Simulation summary

According to r2SCAN+rVV10, Cu2MgS2Se2Si [C2] has a formation energy of -0.7 eV/atom. According to DFT-r2SCAN, tristrontium aluminate (Sr3Al2O6) [I4/mmm] has a volume of 13 Å³/atom. According to the RPA on the bulk modulus (on r2SCAN's orbitals), Al3RuZr2 [P63/mmc] has a bulk modulus by the RPA of 139.5 GPa. At the r2SCAN+rVV10 level, Rb2Te2 [P-62m] shows a bulk modulus of 14 GPa. At the r2SCAN+rVV10 level, CaHgTe4Zn2 [I-42m] shows a density of 5.51 g/cm³, an energy above competing phases of 141 meV/atom and a cohesive energy of 2.69 eV/atom. At the derived from diffusion Monte Carlo on cohesion (with LDA's fixed nodes) and from the RPA on formation and cohesion (on r2SCAN's orbitals) level, CaMgS2 [R-3m] shows a shortfall of the RPA's cohesive energy of 0.19 eV per atom. According to DFT-r2SCAN, FLa2N [R-3m] has a density of 7.04 g/cm³, an energy above competing phases of 60 meV/atom, a cohesive energy of 5.66 eV/atom and a states at Fermi level of 0.31 per eV per atom. At the DFT-r2SCAN level, O2RbSc (0001) [P63/mmc] (remark: may be polar) shows a surface energy of 2.4 J/m2. According to DFT-HSE06, Zr2N2Se [P63/mmc] has a calculated band gap of 1.1 eV. At the r2SCAN+rVV10 level, As4SiSnZn2 [I-4] shows a density of 5.20 g/cm³, an energy above competing phases of 7 meV/atom and a cohesive energy of 3.24 eV/atom. At the DFT-r2SCAN level, Mo2S2Sb [P21/m] shows a magnetic moment of 0.0 μB/atom. At the DFT-r2SCAN level, BeSe2Zn [I-42d] shows a calculated band gap of 3.1 eV. According to DFT-r2SCAN, CuSi2P3 [Cc] has a formation energy of -0.3 eV/atom. At the DFT-r2SCAN level, rhombohedral double perovskite CrO6OsSr2 shows a density of 7.19 g/cm³, an energy above competing phases of -76 meV/atom and a cohesive energy of 5.65 eV/atom. According to r2SCAN+rVV10, AgFe2AlTe4 [I-42m] has a bulk modulus of 50 GPa. At the r2SCAN+rVV10 level, chalcopyrite copper aluminium ditelluride (110) shows an ionization potential of 5.2 eV.